crystal  symmetry  functional  result
La1 Rh4 Sc5  No. 123  DFT (r2SCAN)  free-carrier plasma frequency 3.81 eV; √⟨v_F²⟩ 4.71 ×10⁵ m/s; resistivity–mean free path product (ρλ) 16.9 ×10⁻¹⁶ Ω m²; minimum plasma frequency 1.60 eV; highest plasma frequency ωp in any direction 4.52 eV; product of resistivity and electron mean free path along the most favourable axis 12.2 ×10⁻¹⁶ Ω m²
Ru3IrO8  Immm  DFT (r2SCAN)  worst-axis ρ0λ 23.9 ×10⁻¹⁶ Ω m²; charge-current spin polarization Pj -5 %
Au2 Gd1  No. 139  DFT (r2SCAN)  unscreened Drude plasma frequency ħω_p 4.64 eV; lowest plasmon energy ħω_pl 11.78 eV; percentage of solar radiation absorbed by an opaque slab 47 %; fraction of daylight transmitted by a 10-nm-thick film 30 %; average interband contribution to Im(ε) in the 800–2500 nm range 18
Ni1 V1 Zn1  No. 59  DFT (r2SCAN)  main component Vzz of the EFG tensor at V 1.43 ×10²¹ V/m²; ηQ(V) 0.93; V NQCC (absolute value) 1.80 MHz; highest ν_NQR(V) 0.350 MHz; main component Vzz of the EFG tensor at Zn -0.58 ×10²¹ V/m²; ηQ(Zn) 0.56
Rh3BSb  P-1  DFT (r2SCAN)  Fermi-level density of states g(EF) in the presence of SOC 0.32 per eV per atom
As1 Ba1 F1 Mn1  No. 129  hybrid DFT (HSE06)  theoretical minimum direct band gap 1.87 eV
Bi4 K1 S6  No. 63  r2SCAN+rVV10  formation energy per atom -0.57 eV atom⁻¹
Fr3ZnF6  Fm-3m  DFT (r2SCAN)  net magnetic moment μ 0.10 μ_B/atom
Pu3 S8 Ti1 Tl4  No. 166  r2SCAN+rVV10  site-resolved magnetic moment (Pu) 4.71 μB; site-resolved magnetic moment (Ti) 0.82 μB
I6 Na1 Rb2 U1  No. 14  r2SCAN+U  nearest-neighbour bond length d(U–I) 3.14 Å; nearest-neighbour bond length d(Na–I) 3.18 Å; nearest-neighbour bond length d(Rb–I) 3.68 Å
WMoB2  Amm2  DFT (r2SCAN)  imaginary part of the interband dielectric function at 0.5 eV 35; imaginary part of the interband dielectric function at 0.75 eV 39; imaginary part of the interband dielectric function at 1 eV 39; imaginary part of the interband dielectric function at 1.25 eV 27; imaginary part of the interband dielectric function at 1.5 eV 34; imaginary part of the interband dielectric function at 2 eV 20
Ca2 Pd2 Si1  No. 71  DFT (r2SCAN)  nearest-neighbour bond length d(Pd–Si) 2.48 Å; nearest-neighbour bond length d(Ca–Pd) 3.06 Å